At the DD-PBE0 on HSE06 geometries level, a vacancy on the O sublattice complexed with Mg replacing Zr in monoclinic ZrO2 (charge +1, spin 1/2, on the O site with 3 Zr at a mean 2.09 Å, about C1 symmetry, nucleus: Zr with 7 O at 2.09 to 2.34 Å, 3.9 Å from the atom with the most spin) (remark: this charge is never the stable one; the isotropic part is numerically unsure by about 3 MHz; the isotropic part lacks core polarization) shows an isotropic ⁹¹Zr hyperfine coupling a of 1.19 MHz.